formula & symmetry & system & theory & remark & result \\
\hline
PtAg$_{2}$H$_{2}$ (platinum silver hydride) & Cmcm & - & r2SCAN+rVV10 & - & formation enthalpy 0.0 eV atom⁻¹ \\
PaS (protactinium sulfide) & Fm$\bar{3}$m & (100) surface & DFT (r2SCAN) & - & work function φ 2.6 eV \\
ordered Mg$_{0.75}$Cd$_{0.25}$Te & P$\bar{4}$m2 & - & r2SCAN+rVV10 & - & modulus of rigidity (G) 13 GPa; modulus of elasticity 36 GPa \\
Sc$_{2}$MgIr$_{2}$Sb$_{2}$ (scandium magnesium iridium antimonide) & P$\bar{4}$m2 & gap: HSE06 & Meep, on r2SCAN with the gap of HSE06 & - & best focus (BF) difference between two pitches on the photomask 6.8 nm; photomask dense-line image contrast 92.8 % \\
Ca3YSe3I & Pm-3m & - & r2SCAN+rVV10 & - & transparency bandwidth above the lowest plasmon energy 1.84 eV; width of the photon-energy range with indefinite permittivity 0.00 eV; CIELAB chroma 37; color coordinate L* 29; CIELAB a* 37; CIELAB b* -6 \\
intermetallic Ru$_{2}$TiSn & P6$_{3}$/mmc & - & r2SCAN+rVV10 & - & density 9.18 g/cc; decomposition energy ΔE$_{d}$ (compound minus competing phases) 483 meV/atom; cohesive energy per atom 5.63 eV atom⁻¹; density of states at the Fermi energy 0.99 per eV per atom \\
Cs2Sn5Si3B16N16F24 & P1 & - & hybrid DFT (HSE06) & - & theoretical minimum direct energy gap 5.29 eV; theoretical band gap including spin-orbit coupling 5.21 eV; density 2.89 g/cc; decomposition energy ΔE$_{d}$ (compound minus competing phases) 34 meV/atom \\
cubic O$_{3}$SrTi & - & (100) surface & DFT (r2SCAN) & - & surface energy γ 1.2 J/m² \\
intermetallic DyZnGa & Pnma & - & DFT (r2SCAN) & - & formation enthalpy -0.7 eV atom⁻¹ \\
I$_{3}$NbS & Pna2$_{1}$ & - & r2SCAN+D4 & - & modulus of rigidity (G) 6 GPa; modulus of elasticity 14 GPa \\
Sb4Te3 & R-3m & - & r2SCAN+D4 & - & total magnetic moment per atom 0.0 μ_B/atom \\
Ac$_{8}$Sn$_{4}$O$_{3}$ (actinium tin oxide) & Pmm2 & - & DFT (r2SCAN) & - & incompressibility 56 GPa \\
KMg$_{4}$O$_{12}$P$_{3}$ & Pnnm & - & DFT (r2SCAN) & - & ε$_{s}$ 6 \\
Rb2BeI4 & P21/m & - & hybrid DFT (HSE06) & - & theoretical minimum direct energy gap 4.86 eV; theoretical band gap including spin-orbit coupling 4.60 eV \\
intermetallic LiNiGa$_{2}$ & P4/mmm & - & r2SCAN+rVV10, from the optical spectrum & - & plasma frequency ω$_{p}$ of the free electrons 6.30 eV \\
ordered CuIn$_{0.5}$Al$_{0.5}$Se$_{0.5}$S$_{1.5}$ & P1 & (01$\bar{1}$) surface & DFT (r2SCAN) & - & surface energy γ 0.5 J/m² \\
intermetallic ZrTi$_{2}$ & P6/mmm & (11$\bar{2}$2) surface & DFT (r2SCAN) & - & work function φ 3.7 eV \\
Cd$_{4}$Cs$_{2}$HgSe$_{8}$Sn & C2/c & temperature: 300 & r2SCAN+rVV10 & - & phonon thermal conductivity along the c axis at 300 K from r2SCAN Boltzmann transport calculations 0.23 W m-1 K-1 \\
ordered GeSe$_{0.5}$S$_{0.5}$ & Pmc2$_{1}$ & temperature: 600, bands: hse06, carriers: holes, doping: 19 & phonons at Γ and the response to a field (r2SCAN+rVV10) & - & AMSET input static dielectric constant ε$_{0}$ 19.4; ħω_po 28 meV \\
AlKLaNbO$_{6}$ & F$\bar{4}$3m & - & DD-r2SCANH with spin-orbit coupling & - & E$_{g}$^dir − E$_{g}$ (DD-r2SCANH) 0.00 eV \\
ordered In$_{0.75}$Ga$_{0.25}$S & Pm & start: r²SCAN & G0W0 from r2SCAN & - & G0W0-corrected r2SCAN minimum direct band gap 2.68 eV; r2SCAN-based G0W0 direct–fundamental gap difference 0.37 eV \\
PtSi$_{2}$ (platinum silicide) & Cmce & - & rev-vdW-DF2 & - & total magnetic moment per atom 0.0 μ_B/atom \\
P$_{2}$Si$_{7}$Zn & R3m & - & hybrid DFT (HSE06) & - & density 2.71 g/cc; decomposition energy ΔE$_{d}$ (compound minus competing phases) 91 meV/atom \\
CaPtO$_{3}$ (calcium platinum oxide) & Cmcm & temperature: 300 & hybrid DFT (HSE06) & - & component of the lattice thermal conductivity tensor along c at 300 K (DFT-HSE06, BTE) 22.04 W m-1 K-1 \\
intermetallic Ta$_{5}$Nb$_{2}$ & P6/mmm & - & r2SCAN, intrinsic part, bands filled at 300 K & - & spin Hall conductivity (r2SCAN) 75 ħ/e S/cm; r2SCAN spin Hall conductivity with spin polarization parallel to the spin current 92 ħ/e S/cm \\
Po$_{2}$Te$_{3}$ & R$\bar{3}$m & - & DFT (PBEsol) & - & formation enthalpy 0.0 eV atom⁻¹ \\
Cs$_{2}$S$_{4}$SiSr & I$\bar{4}$2m & - & hybrid DFT (HSE06) & - & theoretical minimum direct energy gap 3.97 eV; theoretical band gap including spin-orbit coupling 3.94 eV \\
LiC5 & Cmmm & - & DFT (r2SCAN) & - & total magnetic moment per atom 0.0 μ_B/atom \\
YMgB$_{4}$ (yttrium magnesium boride) & Cmmm & (131) surface & DFT (r2SCAN) & - & surface energy γ 1.9 J/m² \\
TaZn3 & Pm-3m & - & G0W0 from r2SCAN & - & excited-electron lifetime at 2 eV from one-shot GW 12.0 fs; single-shot GW inelastic MFP of excited electrons at 2 eV 6.1 nm; single-shot GW inelastic MFP of excited electrons at 5 eV 1.5 nm; quasihole lifetime at 2 eV from one-shot GW 4.4 fs; G0W0 hole inelastic mean free path at 2 eV 3.2 nm \\
BaNbO$_{3}$ (barium niobium oxide) & R$\bar{3}$m & - & r2SCAN+rVV10 & the magnetic order is undecided & largest site-resolved magnetic moment 0.33 μ_B; saturation magnetisation μ_0M_s 0.00 T; absolute DOS spin polarization at E$_{F}$ 0.00 %; FM stabilisation energy against the most favourable competing order -3 meV per magnetic atom \\
Mn$_{5}$FeAs$_{4}$ (manganese iron arsenide) & I222 & - & DFT (r2SCAN) & - & volume per atom 20 Å³/atom \\